{"compound": "ordered TiSi0.625Ge0.375", "space_group": "Pm", "system": "+3% uniaxial strain along [010]", "method": "PBE", "DOS near E_F (about ±0.4 eV) [states/eV per atom]": 0.696, "energy relative to the unstrained structure [meV atom⁻¹]": 3.788, "tension-positive uniaxial stress [GPa]": 2.631}
{"compound": "Ru2CoAl3", "space_group": "Pmmm", "method": "rev-vdW-DF2", "remark": "doubtful", "DOS near E_F (about ±0.4 eV) [states/eV per atom]": 0.653}
{"compound": "ordered Si1.5Ge0.5C", "space_group": "Cm", "system": "at 9 GPa", "method": "PBE", "DOS near E_F (about ±0.4 eV) [states/eV per atom]": 0.178}
{"compound": "ordered Hf0.5Zr0.5Si", "space_group": "P2_1/c", "method": "PBEsol", "DOS near E_F (about ±0.4 eV) [states/eV per atom]": 0.291, "energy relative to the Pmn21 ordering [meV atom⁻¹]": 0.573}
{"compound": "Ta6C5", "space_group": "C2/m", "system": "on the lattice of W6C5", "method": "LDA", "DOS near E_F (about ±0.4 eV) [states/eV per atom]": 0.293}
{"compound": "ZnTe5", "space_group": "Pmna", "method": "PBEsol", "remark": "doubtful", "DOS near E_F (about ±0.4 eV) [states/eV per atom]": 0.523}
{"compound": "Fe5CoB6", "space_group": "Amm2", "system": "+3.6% biaxial strain in the (100) plane", "method": "WC", "DOS near E_F (about ±0.4 eV) [states/eV per atom]": 0.706, "spin polarisation in the vicinity of the Fermi level [%]": -42.15, "highest spin moment of any atom [μ_B]": 1.704}
{"compound": "FeCoB2", "space_group": "Cc", "method": "PBE", "DOS near E_F (about ±0.4 eV) [states/eV per atom]": 0.720, "spin polarisation in the vicinity of the Fermi level [%]": -50.89, "highest spin moment of any atom [μ_B]": 1.016, "energy relative to the P21/m ordering [meV atom⁻¹]": 6.001}